Computed values

MS-B86bl predicts that the (100) surface of CaAg2Ga (Pnma) (7.7 Å film) has a work function of 2.69 eV.

DFT-HSE06 gives the rhombohedral tantalum titanium carbide Ta$_{3}$TiC$_{4}$ (11$\bar{2}$0) surface (R$\bar{3}$m) (4.7 Å film) a work function of 4.05 eV.

DFT-HSE06 gives a (110)-oriented slab of TaNbVW intermetallic (about 11 Å thick, with Mo for the outermost Nb) a work function of 4.75 eV.

r²SCAN+rVV10 predicts that the (100) surface of monoclinic Co$_{8}$Pt$_{3}$ intermetallic (C2/m) (11.7 Å film) has a work function of 4.58 eV.

r²SCAN+D3(BJ) predicts that the (0001) surface of hexagonal PdCu$_{3}$ intermetallic (P6$_{3}$/mmc) (8.4 Å film) has a work function of 4.83 eV.

rMS-RPBEl gives a (100) film of NbRh5 (about 8 Å thick, with Hf for the outermost Nb) a work function of 4.44 eV.

r²SCAN+SOC predicts that the (001) surface of Ti5Mo (P-1) (19.8 Å film) has a work function of 4.28 eV.

r²SCAN+SOC gives the (100) surface of tetragonal MoRh$_{4}$Pt$_{4}$ intermetallic (I4/mmm) (8.2 Å film) a work function of 5.14 eV.

DFT-HSE06 predicts that the (110) surface of tetragonal VRh$_{4}$Pt$_{4}$ intermetallic (I4/mmm) (17.3 Å film) has a work function of 5.14 eV.

WC gives the monoclinic lanthanum nickel silicide La$_{2}$Ni$_{3}$Si$_{2}$ (001) surface (C2/m) (11.9 Å film) a work function of 3.02 eV.

DFT-HSE06 predicts that the tetragonal calcium cobalt phosphide CaCo$_{2}$P$_{2}$ (100) surface (P4/nmm) (15.4 Å film) has a work function of 3.84 eV.

v2-sregTM gives a (010)-oriented slab of MoPt$_{5}$ intermetallic (about 12 Å thick, with Ni for the outermost Pt) a work function of 4.67 eV.

r²SCAN+SOC gives the (101) surface of tetragonal TiNb$_{2}$Ga$_{4}$ intermetallic (I4/mmm) (4.2 Å film) a work function of 4.52 eV.

HSE12s gives the orthorhombic Ti$_{2}$BN (100) surface (Cmcm) (4.7 Å film) a work function of 3.68 eV.

r²SCAN+D3(BJ) gives a nanosheet of monoclinic tantalum sulfide Ta$_{5}$S$_{8}$ (C2/m) (2 layers) a work function of 5.91 eV.

DFT-r2SCAN predicts that the (010) surface of PtNiCu3 (Imm2) (7.0 Å film) has a work function of 4.84 eV.

DFT-PBEsol predicts that a (001)-oriented slab of yttrium scandium telluride YSc$_{2}$Te$_{4}$ (about 13 Å thick (on the ordered crystal's own axes), with Se for the outermost Te) has a work function of 4.65 eV.

DFT-r2SCAN gives the (100) surface of orthorhombic SrZn$_{3}$ intermetallic (Pmmn) (4.3 Å film) a work function of 3.23 eV.

r²SCAN+SOC predicts that the rhombohedral titanium indium nitride Ti$_{2}$InN (11$\bar{2}$0) surface (R3m) (9.1 Å film) has a work function of 3.49 eV.

DFT (LDA) gives a (110)-oriented slab of YScAuAg intermetallic (about 10 Å thick, with Cu for the outermost Ag) a work function of 2.89 eV.

DFT-HSE06 gives the (101) surface of tetragonal Ti$_{4}$CoBi$_{2}$ intermetallic (I4/mcm) (6.5 Å film) a work function of 3.65 eV.

DFT-r2SCAN gives a (110) film of Sr2Cu (about 8 Å thick, with Mg for the outermost Cu) a work function of 2.97 eV.

DFT-r2SCAN predicts that a (110)-oriented slab of cerium dicarbide (about 10 Å thick, with Sr for the outermost Ce) (remark: doubtful) has a work function of 2.10 eV.

DFT-r2SCAN predicts that the tetragonal barium gold silver germanide BaAuAgGe$_{2}$ (100) surface (I$\bar{4}$m2) (4.6 Å film) has a work function of 3.17 eV.